{"formula": "β-Si3N4(0001) with NH2 and NH coverages of 6.0 and 6.0 nm⁻²", "case": "band of the twist of NH2 bonded to two Si (mixed with the Mo-N stretch of N bonded to Mo and Si; the higher in wavenumber of 2 such; one mode per cell) at the reacting site after the step N-MoF5* + N2H4 → N-MoF4(NHNH2)* + HF (earlier: MoF6 binds at N-H and loses F as HF; one surface proton had also moved), computational cell 1.5 nm² in area", "xc": "PBEsol", "remark": "not checked against measurements; the product may have lower forms", "IIR per cell (E ⊥ surface) [km/mol]": 31}